At the r²SCAN-D4//ωB97X-D3(BJ) level, the gas-phase dissociative electron attachment e⁻ + InMeCl2 → InCl2 + CH3⁻ (remark: not checked against measurements) shows a minimum energy thermochemically required for the reaction at 0 K of 2.53 eV.

At the PBE0-D3(BJ)//ωB97X-D3(BJ) level, the gas-phase ion-pair formation e⁻ + Zr(OiPr) → Zr⁺ + OiPr⁻ + e⁻ (remark: not checked against measurements; an atom's spin-orbit lowering may be too small) shows a minimum energy thermochemically required for the reaction at 0 K of 9.51 eV.

According to B2GP-PLYP-D3(BJ)//ωB97X-D3(BJ), the gas-phase ion-pair formation e⁻ + Nb(NtBu)F3 → Nb(NtBu)F2⁺ + F⁻ + e⁻ (remark: not checked against measurements) has a minimum energy thermochemically required for the reaction at 0 K of 10.37 eV.

According to ωB97M-V//ωB97X-D3(BJ), dissociative electron attachment to gas-phase WSCl yielding S⁻ and WCl (remark: not checked against measurements) has a minimum energy thermochemically required for the reaction at 0 K of 3.33 eV.